Simulation summary

## second transition state in the aqueous cleavage of the Si-N bond of SiF2-NH in the ring SiF2NH(SiH2NH) (a cluster model of silicon nitride) by H3PO4, 3 further explicit waters, etchant at 1 mol/L, associative path; at this point: 2 H transfers
ωB97M-V/SMD//B3LYP-D4 results
Wiberg bond order between the central Si and the leaving N: 0.63
IAO partial charge of the central Si: 1.91 e
IAO atomic charge on the departing N atom: -1.10 e

## first-formed intermediate en route to Si-N bond rupture when H3PO4 attacks SiF3-N(SiH3)2 (a cluster representing silicon nitride) in water, 2 further explicit waters, etchant at 1 mol/L, associative path; at this point: adduct
ωB97M-V/SMD//B3LYP-D4 results
Wiberg bond order between the central Si and the leaving N: 0.76
IAO partial charge of the central Si: 1.98 e
IAO atomic charge on the departing N atom: -1.33 e
Wiberg bond order (WBO) of the new silicon–oxygen bond: 0.54

## the second intermediate in the aqueous cleavage of the Si-N bond of SiF3-N(SiH3)2 (a cluster model of silicon nitride) by water, 6 further explicit waters, in pure water, associative path; at this point: adduct
ωB97M-V/SMD//B3LYP-D4 results
Wiberg bond order between the central Si and the leaving N: 0.72
IAO partial charge of the central Si: 1.94 e
IAO atomic charge on the departing N atom: -1.33 e
Wiberg bond order (WBO) of the new silicon–oxygen bond: 0.71

## fourth transition state in the aqueous cleavage of the Si-N bond of Si(NHSiH3)2F-NHSiH3 (a cluster model of silicon nitride) by HF with H3PO4, 3 further explicit waters, etchant at 1 mol/L, its parts already together, associative path; at this point: 2 H transfers
ωB97M-V/SMD//B3LYP-D4 results
Wiberg bond order between the central Si and the leaving N: 0.60
IAO atomic charge on the departing N atom: -1.12 e

## the first transition state in the aqueous cleavage of the Si-N bond of Si(NH2)(OH)2-N(SiH3)2 (a cluster model of silicon nitride) by HF2⁻ with NH4⁺, 3 further explicit waters, etchant at 1 mol/L, its parts already together, associative path; at this point: Si-F forms
ωB97M-V/SMD//B3LYP-D4 results
Wiberg bond order between the central Si and the leaving N: 0.78
IAO partial charge of the central Si: 1.84 e
IAO atomic charge on the departing N atom: -1.33 e
Wiberg bond index of the forming Si–F bond: 0.17

## the fourth transition state in the aqueous cleavage of the Si-N bond of SiF3-N(CH3)SiH3 (a cluster model of SiCN) by HF, 3 further explicit waters, etchant at 1 mol/L, associative path; at this point: Si-N breaks and H transfer
ωB97M-V/SMD//B3LYP-D4 results
Wiberg bond order between the central Si and the leaving N: 0.04
IAO partial charge of the central Si: 2.05 e
IAO atomic charge on the departing N atom: -0.85 e

## first intermediate of Si-N bond cleavage by H2PO4⁻ in the silicon nitride cluster model Si(NHSiH3)2(NH2)-NHSiH3 in aqueous solution, 3 further explicit waters, etchant at 1 mol/L, associative path; at this point: adduct
ωB97M-V/SMD//B3LYP-D4 results
Wiberg bond order between the central Si and the leaving N: 0.72
IAO partial charge of the central Si: 1.70 e
IAO atomic charge on the departing N atom: -1.17 e
Wiberg bond order (WBO) of the new silicon–oxygen bond: 0.51